Mg3ScN3 (P6_3/mmc)
functional: r²SCAN
density: 3.14 g/cm³
cohesive energy: 4.55 eV/atom

RaRhCuH6 (I4/mcm)
functional: r²SCAN
density: 5.11 g/cm³
energy above competing phases: 57 meV/atom
cohesive energy: 3.05 eV/atom

Cs4Ag2VPS8 (P1)
functional: r²SCAN
density: 3.53 g/cm³
energy above competing phases: 10 meV/atom
cohesive energy: 3.54 eV/atom

ZnNi3S4 (Cmc2_1)
functional: r²SCAN+rVV10
density: 5.06 g/cm³
energy above competing phases: 75 meV/atom
cohesive energy: 4.14 eV/atom

ZrO2 (P42/nmc)
functional: r²SCAN
density: 6.03 g/cm³
energy above competing phases: 27 meV/atom
cohesive energy: 7.51 eV/atom
expt.: density 6.1 g/cm³ (tetragonal); ZrO2 (phase not stated): cohesive energy 7.573 eV per atom (heats of formation)

Sr2Al2O5 (Ima2)
functional: r²SCAN
density: 4.59 g/cm³
energy above competing phases: 52 meV/atom
cohesive energy: 5.99 eV/atom

AgZn2InSe4 (P3m1)
functional: r²SCAN+rVV10
density: 6.18 g/cm³
energy above competing phases: 35 meV/atom
cohesive energy: 3.13 eV/atom

CuNi2PtO5 (P2_1/m)
functional: r²SCAN+U
density: 7.95 g/cm³
energy above competing phases: 136 meV/atom

YPaOs (Pnma)
functional: r²SCAN
density: 11.97 g/cm³
energy above competing phases: 21 meV/atom
cohesive energy: 6.54 eV/atom
states at Fermi level: 0.72 per eV per atom

Ta5C3 (C2/m)
functional: r²SCAN
density: 14.83 g/cm³
energy above competing phases: 0 meV/atom
cohesive energy: 8.53 eV/atom
states at Fermi level: 0.27 per eV per atom

Hf3N4 (Pnma)
functional: r²SCAN
density: 11.60 g/cm³
cohesive energy: 7.34 eV/atom
expt.: Hf3N4 (cubic (c-Hf3N4), I-43d): density 13.06 g/cm³

CaAl5P3 (P2_1/m)
functional: r²SCAN
density: 2.42 g/cm³
energy above competing phases: 78 meV/atom
cohesive energy: 3.95 eV/atom
states at Fermi level: 0.12 per eV per atom

Cu2CoSe3 (P321)
functional: r²SCAN+rVV10
density: 6.72 g/cm³
energy above competing phases: 57 meV/atom
cohesive energy: 3.80 eV/atom
states at Fermi level: 0.42 per eV per atom

Be4SiN4 (P6_3mc)
functional: r²SCAN
density: 2.95 g/cm³
energy above competing phases: 116 meV/atom
cohesive energy: 5.52 eV/atom

Rb2ThIrO6 (Fm-3m)
functional: r²SCAN
density: 7.52 g/cm³
energy above competing phases: 29 meV/atom
cohesive energy: 5.27 eV/atom

NiAlTaO6 (P-31m)
functional: r²SCAN+U
density: 7.02 g/cm³
energy above competing phases: 94 meV/atom

Fe2CuGe (I4/mmm)
functional: r²SCAN
density: 8.34 g/cm³
energy above competing phases: 59 meV/atom
cohesive energy: 4.27 eV/atom
states at Fermi level: 0.37 per eV per atom

Cr5Ge (P4/nmm), spin-unpolarized
functional: r²SCAN
density: 7.89 g/cm³
cohesive energy: 3.32 eV/atom
states at Fermi level: 0.829 per eV per atom

Ca2Si (Fm-3m)
functional: r²SCAN
density: 1.96 g/cm³
energy above competing phases: -43 meV/atom
cohesive energy: 3.49 eV/atom
expt.: Ca2Si (PbCl2 type, Pnma): density 2.17 g/cm³

MgIrAs2Se6 (C2/m)
functional: r²SCAN+rVV10
density: 5.90 g/cm³
energy above competing phases: 143 meV/atom
cohesive energy: 3.56 eV/atom

HfSnMoTe6 (C2/m)
functional: r²SCAN+rVV10
density: 7.15 g/cm³
energy above competing phases: 113 meV/atom
cohesive energy: 3.85 eV/atom

Co2In2Si3 (P4/nmm)
functional: r²SCAN
density: 6.39 g/cm³
energy above competing phases: 82 meV/atom
cohesive energy: 4.26 eV/atom
states at Fermi level: 0.30 per eV per atom

Pb2ZrTiO6 (P4mm)
functional: r²SCAN+rVV10
density: 7.94 g/cm³
cohesive energy: 6.10 eV/atom

TaRh3Ge3 (P6_3/mmc)
functional: r²SCAN
density: 10.28 g/cm³
energy above competing phases: 394 meV/atom
cohesive energy: 5.32 eV/atom
states at Fermi level: 0.48 per eV per atom

MgCN2 (Cmcm)
functional: r²SCAN+rVV10
density: 2.00 g/cm³
cohesive energy: 5.48 eV/atom

Cu3ZrO5 (P2_1/c)
functional: r²SCAN
density: 6.03 g/cm³
energy above competing phases: 46 meV/atom
cohesive energy: 5.22 eV/atom

ordered Ge0.4Si0.6Se (C2/m)
functional: r²SCAN+rVV10
density: 3.88 g/cm³
energy above competing phases: 154 meV/atom
cohesive energy: 3.83 eV/atom
states at Fermi level: 0.03 per eV per atom

Rh2OS2 (R3m)
functional: r²SCAN+rVV10
density: 6.02 g/cm³
energy above competing phases: 247 meV/atom
cohesive energy: 4.65 eV/atom
states at Fermi level: 0.39 per eV per atom

YCo (P6_3/mmc)
functional: r²SCAN
density: 5.87 g/cm³
cohesive energy: 4.52 eV/atom
states at Fermi level: 0.534 per eV per atom

SrGaSn5 (P1)
functional: r²SCAN
density: 5.34 g/cm³
energy above competing phases: 102 meV/atom
cohesive energy: 3.17 eV/atom
states at Fermi level: 0.54 per eV per atom

MnPdSi (Pnma)
functional: r²SCAN
density: 7.42 g/cm³
energy above competing phases: 10 meV/atom
cohesive energy: 4.52 eV/atom
states at Fermi level: 0.32 per eV per atom

La2PdS5 (P2_1/c)
functional: r²SCAN+rVV10
density: 5.19 g/cm³
energy above competing phases: 49 meV/atom
cohesive energy: 5.24 eV/atom